{"compound": "monoclinic HfO2", "space_group": "P2_1/c", "system": "Hg dopant on a Hf site, net magnetization 0 μB (q = +2), 1 μB (q = +1)", "method": "DFT-HSE06", "remark": "such values missed their lab check", "emission width at 0 K (electron capture at charge +2) [eV]": 0.52}